First-principles data

crystal & system & functional & arsenic–fluorine distance [Å] & arsenic–bromine distance [Å] & Br–As–F valence angle [degrees] \\
\hline
gaseous AsFBr & name: bromofluoroarsenic & ωB97X-D3(BJ) & 1.740 & 2.295 & 98 \\